1. ScNbRu2 (F-43m): r²SCAN atomic volume 15.9 Å³ per atom
2. Ge1 S1 (No. 11): r2SCAN+rVV10 bulk modulus K 35 GPa [observed: Ge1 S1 (alpha-SnS type, Pnma): bulk modulus 40.7 GPa]
3. Cd(ClO4)2 (Pa-3): derived from a search for surface states (r2SCAN) (remark: may differ on a face or cut of like energy) surface band gap as a percentage of the bulk gap at the semi-local level 85 %
4. NaIrBi (I4/mmm): r2SCAN+rVV10 calculated density 10.63 g/cm^3, energy relative to the most stable decomposition products 230 meV atom⁻¹, atomisation energy per atom 3.79 eV per atom, density of states at the Fermi level 0.41 per eV per atom
5. B2 Co5 Hf2 Mn1 (No. 127): r²SCAN calculated density 10.66 g/cm^3, energy relative to the most stable decomposition products 0 meV atom⁻¹, atomisation energy per atom 5.67 eV per atom, density of states at the Fermi level 0.27 per eV per atom
6. Cu4 In5 Nb1 (No. 123): r²SCAN bulk modulus K 94 GPa
7. Cu1 N7 Ti8 (No. 212): r²SCAN magnetic moment 0.00 μ_B/atom
8. Au2 Ni7 Pd3(001) (No. 2): RPBE (remark: on (001), next to Ni) DFT-RPBE O2 dissociation barrier starting from the gas-phase molecule 0.77 eV, RPBE activation energy for O2* dissociation 0.99 eV, O2 dissociation TS energy (RPBE) 0.77 eV
9. Be1 N2 Ti1 (No. 186), V_N^{0}: r²SCAN vacancy-induced change in total magnetic moment 0.00 μB
10. scheelite-type BaWO4 (I41/a): HSE06 computed band-gap energy 6.34 eV
11. Al1 Cu1 O6 Sc2 Zn1 (No. 10): r²SCAN shear elastic modulus 57 GPa, Young's modulus E 155 GPa
12. Hf4 N4 Po1 Te1 (No. 13): HSEsol atomic volume 18.4 Å³ per atom